Simulation summary

The (11-20) facet of rhombohedral Ni3Co4Fe in R3m (t_film = 4.9 Å) was studied in DFT-PBEsol, where its net spin moment equals 1.5 μ_B/atom.